DFT results

Calculations on amorphous Ti43Nb36Ta21 oxide with r2SCAN+rVV10 (remark: a learned potential made the glass) yield a harmonic heat capacity (100 K) of 0.184 J/(g K), a harmonic heat capacity (150 K) of 0.284 J/(g K), a harmonic heat capacity (200 K) of 0.363 J/(g K), a harmonic heat capacity (250 K) of 0.423 J/(g K), a harmonic heat capacity (300 K) of 0.467 J/(g K) and a harmonic heat capacity (400 K) of 0.525 J/(g K).

With r2SCAN+rVV10, we obtain for non-crystalline 40.3Ta2O5·38.7TiO2·12.1La2O3·8.9Nb2O5 (remark: a learned potential made the glass) a harmonic heat capacity (500 K) of 0.422 J/(g K) and a harmonic heat capacity (600 K) of 0.437 J/(g K).

Calculations on a-Cu70Zr18Si12 with r2SCAN (remark: a learned potential made the glass) yield a harmonic heat capacity (500 K) of 0.379 J/(g K) and a harmonic heat capacity (600 K) of 0.381 J/(g K).

Calculations on non-crystalline 89SiO2·11BaO with r2SCAN+rVV10 (remark: a learned potential made the glass) yield a harmonic heat capacity (500 K) of 0.812 J/(g K) and a harmonic heat capacity (600 K) of 0.863 J/(g K).